Calculated properties

According to DFT (LDA), monoclinic BaSrY2O5 [Cm, monoclinic] (remark: doubtful: it includes the strain energy of another functional's geometry) has a formation energy referenced to the C2/m phases of Ba2Y2O5 and Sr2Y2O5 of 8.709 meV atom⁻¹.